Simulation summary

r2SCAN run on LiAg5Cl6 (space group C2/m) finished: effective mass of holes at an angle of 11° to [101] = 1.1 mₑ, effective mass of holes at an angle of 12° to [10−1] = 1.4 mₑ, hole effective mass along b = 2.7 mₑ
r2SCAN run on C2 Hg1 Na2 O6 (space group #148) finished: ab-plane hole mass = 3.2 mₑ, hole effective mass along [001] = 8.7 mₑ
r2SCAN+rVV10 run on Tb2GeBr2 (space group P-3m1) finished: ab-plane hole mass = 0.73 mₑ, hole effective mass along [001] = 15 mₑ
r2SCAN run on Cu2 Er1 Ga1 O7 Sr2 (space group #46) finished: hole effective mass along b = 0.33 mₑ, hole effective mass along [001] = 0.49 mₑ